When monoclinic Br4 Cs1 Tl1 Zn1 (P2_1/m) is calculated with r²SCAN+rVV10, the theoretical least direct gap with spin-orbit coupling is 3.62 eV.

We ran r²SCAN+rVV10 on orthorhombic Ag1 I4 Li1 Pb1 (Imma) and found that its theoretical least direct gap with spin-orbit coupling is 2.39 eV.

When Tl2Ni3PdSe6 (P-3m1) is calculated with r2SCAN, the theoretical least direct gap with spin-orbit coupling is 0.35 eV.

When orthorhombic Bi2 K8 Te1 (Immm) is calculated with r²SCAN+rVV10, the theoretical least direct gap with spin-orbit coupling is 0.39 eV.

When Ag2IBr (I-42d) is calculated with r²SCAN+rVV10, the theoretical least direct gap with spin-orbit coupling is 1.44 eV.

We ran r2SCAN on monoclinic Bi1 F4 Tl1 (P2_1/m) and found that its theoretical least direct gap with spin-orbit coupling is 4.19 eV.

When Hf2Rh2BiSb (Pm) is calculated with r2SCAN, the theoretical least direct gap with spin-orbit coupling is 1.10 eV.

When rhombohedral Ag3 Na2 Rb1 Sb2 (R-3m) is calculated with r²SCAN+rVV10, the theoretical least direct gap with spin-orbit coupling is 0.60 eV.

When monoclinic C6H6Au2N4Sn (C2/c) is calculated with r²SCAN+rVV10, the theoretical least direct gap with spin-orbit coupling is 2.07 eV.

We ran r2SCAN on monoclinic Li3 Mg2 O6 Sb1 (C2/m) and found that its theoretical least direct gap with spin-orbit coupling is 4.79 eV.

When Zr2Pt2AlBi (I-42d) is calculated with r2SCAN, the theoretical least direct gap with spin-orbit coupling is 0.97 eV.

We ran r²SCAN+rVV10 on rhombohedral Ca1 I1 P1 Sr1 (R3m) and found that its theoretical least direct gap with spin-orbit coupling is 2.05 eV.